Calculated properties

r2SCAN-L run on monoclinic InSbF6 (C2/m), Pb_In center, 1 of 4 replaced (remark: doubtful: it includes the strain energy of another functional's geometry) finished: substitution energy = 1.63 eV